DFT results

Formula; Symmetry; Theory; Remark; Alloy formation enthalpy from the Pm3̄m parent compounds Ba₃PbO and Ca₃PbO [meV/atom]
tetragonal Ba₂CaPbO; P4/mmm, no. 123; PBEsol; doubtful: the cell and its end members may not have kept one structure; 63.15
tetragonal BaCa₂PbO; P4/mmm, no. 123; PW91; doubtful: it includes the strain energy of another functional's geometry; 93.03